HISS gives ZrTi3C3 (#63) (in the Ti3VC3 lattice) a N(E) within ~0.4 eV of E_F of 0.268 states/eV per atom. r²SCAN+rVV10 gives C16H11BrO (#1) (remark: doubtful) an average electron effective mass of 5.07 m0. SevenNet-0 (machine-learned potential) gives Al4ZrGeSe10 (Amm2) a volume per atom of 25.1 Å³/atom. EAM (force field) gives AuNi2Pd4Co (#99) (remark: without LO-TO splitting) a highest Γ-point phonon frequency of 248 1/cm.